Simulation summary

With r2SCAN+U, we obtain for Cu3MnScHfO6 [P6322] a G-modulus of 40 GPa and a modulus of elasticity of 110 GPa.

Calculations on Mn3MoN4 [P-43m] with r2SCAN meta-GGA yield a G-modulus of 52 GPa and a modulus of elasticity of 138 GPa.

With r2SCAN meta-GGA, we obtain for Sr2RhO5 [Pna21] a G-modulus of 48 GPa and a modulus of elasticity of 124 GPa.

With r2SCAN+U, we obtain for tetragonal spinel Cr2CuO4 a G-modulus of 83 GPa and a modulus of elasticity of 216 GPa.